HSE06@PBE gives monoclinic Br2Cl3F3 (Cm, #8) (+0.75% biaxial strain in the (001) plane) a calculated band gap of 3.1 eV.